HSE06 on r²SCAN+rVV10 geometries gives (In, Y) co-doped layered hexagonal AlN with 16.7% In and 16.7% Y on the cation sites, layers held flat (stress-free, one quasi-random Al32In8Y8N48 cell) (remark: not checked against measurements) a VBM relative to wurtzite, aligned at the anions of 0.80 eV and a conduction band minimum relative to that of the wurtzite phase, anion-aligned of 0.13 eV.

HSE06 on r²SCAN+rVV10 geometries predicts that zinc blende Al0.67Sc0.33N with As on 8.33% of the anion sites (stress-free, one quasi-random Al32Sc16N44As4 cell) (remark: not checked against measurements) has a VBM relative to wurtzite, aligned at the anions of 0.25 eV and a conduction band minimum relative to that of the wurtzite phase, anion-aligned of -0.29 eV.

HSE06 on r²SCAN+rVV10 geometries gives zinc blende ZnO with S on 8.33% of the anion sites (stress-free, Zn48O44S4 cell) (remark: not checked against measurements) a VBM relative to wurtzite, aligned at the anions of 0.19 eV and a conduction band minimum relative to that of the wurtzite phase, anion-aligned of -0.13 eV.

HSE06 on r²SCAN+rVV10 geometries gives B3-type GaN with cation-site occupancies of 12.5% Ca and 12.5% Sn (stress-free, one quasi-random Ga36Ca6Sn6N48 cell) (remark: not checked against measurements) a VBM relative to wurtzite, aligned at the anions of -0.26 eV and a conduction band minimum relative to that of the wurtzite phase, anion-aligned of 0.00 eV.

HSE06 on r²SCAN+rVV10 geometries predicts that B3-type AlN with cation-site occupancies of 8.33% Be and 8.33% Ge (stress-free, one quasi-random Al40Be4Ge4N48 cell) (remark: not checked against measurements) has a VBM relative to wurtzite, aligned at the anions of 0.01 eV and a conduction band minimum relative to that of the wurtzite phase, anion-aligned of -0.73 eV.

HSE06 on r²SCAN+rVV10 geometries gives zinc blende AlN with Zn on 4.17% of the cation sites and Sn on 4.17% of the cation sites (stress-free, one quasi-random Al44Zn2Sn2N48 cell) (remark: not checked against measurements) a VBM relative to wurtzite, aligned at the anions of 0.69 eV and a conduction band minimum relative to that of the wurtzite phase, anion-aligned of -0.54 eV.